Calculated properties

We ran r²SCAN on Si/Ti site exchange in tetragonal Ti$_{2}$Si [No. 140] (charge: 0) and found that its formation energy of a close antisite pair is 3.92 eV.
We ran r²SCAN on a (101) slab of ErB2C2 [P4/mbm] (Er-terminated, with BC beneath and, on the other side, BC-terminated, with BC beneath) and found that its mean surface energy γ is 1.96 J/m^2 and its mean surface stress (f$_{xx}$ + f$_{yy}$)/2 (tension positive) is 1.6 N/m.
When the (103) surface of Ba4Bi3O10 [I4/mmm] (ending in BiO over O) is calculated with r²SCAN, the WF is 3.24 eV.
We ran HSE06 on $\mathrm{Cu_{i}}$ in orthorhombic BaCO$_{3}$ [No. 59] (remark: further charges may be stable) and found that its transition level ε(2+/+) measured from the VBM is 1.09 eV, its transition level ε(2+/+) measured down from the CBM is 5.38 eV, its transition level ε(+/-) measured from the VBM is 4.56 eV and its transition level ε(+/-) measured down from the CBM is 1.92 eV.
We ran r²SCAN with HSE06 band edges on $\mathrm{Cr_{Ga}}$ in rhombohedral ZnInGaO$_{4}$ [No. 160] and found that its number of singly occupied orbitals in the +3 charge state is 0.00, its number of singly occupied orbitals in the +2 charge state is 1, its number of singly occupied orbitals in the +1 charge state is 2 and its number of singly occupied orbitals in the 0 charge state is 3.
We ran r²SCAN on a neutral N vacancy in BaN2 [C2/c] (N-rich) and found that its ΔE$_{f}$ is 1.60 eV.
When $\mathrm{In_{Cd}}$ in tetragonal MgHgCd$_{2}$Se$_{4}$ [No. 121] (at the chemical potential limit most favorable to the defect) is calculated with r²SCAN+rVV10 with HSE06 band edges, the formation energy (E$_{F}$ = E$_{g}$/2) is -0.34 eV.
When ZrTa3C4 [I4/mmm] is calculated with r²SCAN, the computed band gap with SOC is 0.00 eV.
We ran r²SCAN on a (001) slab of tetragonal MgZn$_{3}$Se$_{4}$ [No. 121] (terminated by a half layer of Zn over 2 Se, from the bulk band edges) and found that its E$_{vac}$ − E$_{VBM}$ is 5.88 eV.
When C on Sb's site in BaAgSb [P63/mmc] (in the growth that favours it most) is calculated with r²SCAN+rVV10 with HSE06 band edges, the defect formation energy at the valence band maximum (q = +1) is 4.46 eV, the defect formation energy at the valence band maximum (q = 0) is 3.82 eV and the defect formation energy at the valence band maximum (q = -1) is 3.83 eV.
We ran r²SCAN on a (100) slab of cubic V$_{6}$MnGa [No. 200] (terminated by a half layer of V over V$_{2}$Mn) and found that its WF is 4.21 eV.
We ran r²SCAN with HSE06 band edges on $\mathrm{V_{S}}$ in tetragonal Ag$_{2}$MgSnS$_{4}$ [No. 111] (at the chemical potential limit most favorable to the defect) and found that its defect formation energy at the valence band maximum (q = +2) is 0.80 eV and its defect formation energy at the valence band maximum (q = 0) is 1.68 eV.